{"compound": "TlNdP2S7", "space_group": "#14", "method": "r²SCAN+rVV10", "remark": "4f levels left out", "rate of change of the band gap with pressure [meV/GPa]": -50.7, "calculated band gap volume deformation potential [eV]": 1.48, "calculated dE_g^dir/d ln V [eV]": 1.43, "inverse volume compressibility [GPa]": 29.1}
{"compound": "Co2VS3", "space_group": "#11", "method": "r²SCAN+rVV10", "rate of change of the band gap with pressure [meV/GPa]": -53.0, "calculated band gap volume deformation potential [eV]": 1.59, "calculated dE_g^dir/d ln V [eV]": 1.57, "relative change in magnetic moment per unit volumetric strain, (dM/M)/(dV/V)": 0.55, "inverse volume compressibility [GPa]": 30.1}